Simulation summary

gold (Fm$\bar{3}$m) by DFT-PBEsol → calculated density 19.30 g/cm3, mean nearest-neighbour (NN) spacing 2.883 Å, unit-cell parameter a 4.077 Å, Au-site bond length averaged over the 12 nearest neighbours 2.883 Å; vs experiment: density = 19.32 g/cm³ (cast), a = 4.08 Å (fcc)
WTaC2 (Imm2) by DFT-PBEsol → calculated density 14.98 g/cm3, mean nearest-neighbour (NN) spacing 2.191 Å, unit-cell parameter a 2.948 Å, lattice constant b 5.701 Å, c 5.129 Å, Ta-site bond length averaged over the 6 nearest neighbours 2.233 Å
WCSi (I4mm) by DFT-r2SCAN → calculated density 9.828 g/cm3, mean nearest-neighbour (NN) spacing 2.146 Å, unit-cell parameter a 2.956 Å, c 8.662 Å, C-site bond length averaged over the 10 nearest neighbours 2.556 Å
CsAu (Pm-3m), +2.4% biaxial strain in the (110) plane by DFT-PBEsol → calculated density 7.415 g/cm3, mean nearest-neighbour (NN) spacing 3.588 Å, minimum first-shell coordination distance d$_{min}$ of Au 3.588 Å, longest Au–neighbour distance in the first coordination sphere 3.681 Å, relative change in the (110) interplanar spacing -1.482 %; vs experiment: unstrained CsAu (CsCl type, Pm-3m): density = 7.065 g/cm³